At the r2SCAN+rVV10 level, wurtzite AlN with Sc on 33.3% of the cation sites ((0001) film at 0% biaxial strain, one quasi-random Al32Sc16N48 cell) shows a (Z*_11 + Z*_22)/2 of Al, mean, with axis 3 along c of 2.63 e, a mean c-axis Born effective charge of Al of 2.77 e, a (Z*_11 + Z*_22)/2 of Sc, mean, with axis 3 along c of 3.00 e, a mean c-axis Born effective charge of Sc of 3.24 e, a (Z*_11 + Z*_22)/2 of N, mean, with axis 3 along c of -2.76 e and a mean c-axis Born effective charge of N of -2.92 e. At the r2SCAN+rVV10 level, wurtzite AlN with Zn on 2.08% of the cation sites and O on 2.08% of the anion sites (stress-free, one quasi-random Al47ZnN47O cell) shows a (Z*_11 + Z*_22)/2 of Al, mean, with axis 3 along c of 2.53 e, a mean c-axis Born effective charge of Al of 2.68 e, a (Z*_11 + Z*_22)/2 of Zn, mean, with axis 3 along c of 1.74 e, a mean c-axis Born effective charge of Zn of 1.96 e, a (Z*_11 + Z*_22)/2 of N, mean, with axis 3 along c of -2.52 e and a mean c-axis Born effective charge of N of -2.67 e. According to r2SCAN+rVV10, wurtzite Al₀.₇₅Sc₀.₂₅N with substitutional Zn (4.17% of cations) and substitutional O (4.17% of anions) (zero external stress, random alloy modelled by one Al₃₄Sc₁₂Zn₂N₄₆O₂ SQS) has a (Z*_11 + Z*_22)/2 of Al, mean, with axis 3 along c of 2.61 e, a mean c-axis Born effective charge of Al of 2.71 e, a (Z*_11 + Z*_22)/2 of Sc, mean, with axis 3 along c of 3.04 e, a mean c-axis Born effective charge of Sc of 3.26 e, a (Z*_11 + Z*_22)/2 of Zn, mean, with axis 3 along c of 1.80 e and a mean c-axis Born effective charge of Zn of 2.07 e. At the r2SCAN+rVV10 level, wurtzite AlN with Zn on 16.7% of the cation sites and Ti on 16.7% of the cation sites ((0001) film at 0% biaxial strain, one quasi-random Al32Zn8Ti8N48 cell) shows a (Z*_11 + Z*_22)/2 of Al, mean, with axis 3 along c of 2.67 e, a mean c-axis Born effective charge of Al of 2.81 e, a (Z*_11 + Z*_22)/2 of Zn, mean, with axis 3 along c of 1.84 e, a mean c-axis Born effective charge of Zn of 2.00 e, a (Z*_11 + Z*_22)/2 of Ti, mean, with axis 3 along c of 3.51 e and a mean c-axis Born effective charge of Ti of 3.84 e. At the r2SCAN+rVV10 level, tetragonal (P42/nmc) Hf0.5Zr0.5O2 with Al on 6.25% of the cation sites and compensating vacancies on 1.56% of the O sites (clamped to the polar phase's (111) plane at -2% biaxial strain, in its own lowest orientation, one quasi-random Hf15Zr15Al2O63 cell) (remark: the tetragonal cell is distorted, and is tetragonal only on average) shows an average Born effective charge of Al of 3.31 e, an average Born effective charge of Hf of 5.14 e, an average Born effective charge of Zr of 5.26 e and an average Born effective charge of O of -2.58 e. At the r2SCAN+rVV10 level, P42/nmc tetragonal HfO₂, Al on 12.5% of cation sites, compensating O vacancies on 3.12% of O sites (film constrained in plane to the (001) net of the polar phase, biaxially strained by +2%, own lowest-energy orientation, alloy modeled by one Hf₂₈Al₄O₆₂ SQS) (remark: the tetragonal cell is distorted, and is tetragonal only on average) shows an average Born effective charge of Al of 3.08 e, an average Born effective charge of Hf of 5.09 e and an average Born effective charge of O of -2.50 e. According to r2SCAN+rVV10, wurtzite Al₀.₆₇Sc₀.₃₃N with substitutional Hf (4.17% of cations) and substitutional C (4.17% of anions) (zero external stress, random alloy modelled by one Al₃₀Sc₁₆Hf₂C₂N₄₆ SQS) has a (Z*_11 + Z*_22)/2 of Al, mean, with axis 3 along c of 2.65 e, a mean c-axis Born effective charge of Al of 2.73 e, a (Z*_11 + Z*_22)/2 of Sc, mean, with axis 3 along c of 3.03 e, a mean c-axis Born effective charge of Sc of 3.36 e, a (Z*_11 + Z*_22)/2 of Hf, mean, with axis 3 along c of 3.39 e and a mean c-axis Born effective charge of Hf of 4.44 e. According to r2SCAN+rVV10, aluminum- and scandium-doped Pca2_1 Hf₀.₅Zr₀.₅O₂ with the two dopants on 6.25% and 6.25% of the cation sites respectively and 3.12% of the O sites vacant for charge compensation (zero external stress, random alloy modelled by one Hf₁₄Zr₁₄Al₂Sc₂O₆₂ SQS) (remark: a more distorted form of the stress-free polar phase is lower) has an average Born effective charge of Al of 3.36 e, an average Born effective charge of Hf of 5.18 e, an average Born effective charge of Zr of 5.28 e, an average Born effective charge of Sc of 3.88 e and an average Born effective charge of O of -2.59 e. According to r2SCAN+rVV10, wurtzite AlN co-doped with Be (16.7% of cation sites) and Zr (16.7% of cation sites) (zero external stress, random alloy modelled by one Al₃₂Be₈Zr₈N₄₈ SQS) has a (Z*_11 + Z*_22)/2 of Al, mean, with axis 3 along c of 2.62 e, a mean c-axis Born effective charge of Al of 2.78 e, a (Z*_11 + Z*_22)/2 of Be, mean, with axis 3 along c of 1.85 e, a mean c-axis Born effective charge of Be of 1.89 e, a (Z*_11 + Z*_22)/2 of Zr, mean, with axis 3 along c of 3.87 e and a mean c-axis Born effective charge of Zr of 4.43 e.